DFT results

HfNb4C5 (R-3m) | r²SCAN | D_calc: 8.839 g/cm^3 | nearest-neighbor distance averaged over all atoms: 2.246 Å | cell length a: 3.190 Å | lattice parameter c: 39.03 Å | avg. NN distance at the Nb site (6 neighbors): 2.248 Å
MnCl3 (R-3, no. 148) | r²SCAN+rVV10 | D_calc: 2.962 g/cm^3 | nearest-neighbor distance averaged over all atoms: 2.376 Å | cell length a: 6.069 Å | lattice parameter c: 17.01 Å | avg. NN distance at the Mn site (6 neighbors): 2.377 Å